According to DFT-HSE06, a Zn-on-Ga substitution in Al3GaBAs5 [R3m] (on 1 of 4 sublattice sites) (remark: doubtful) has a net spin magnetisation per cell of 0.000 μB and a largest on-site spin moment of 0.000 μB.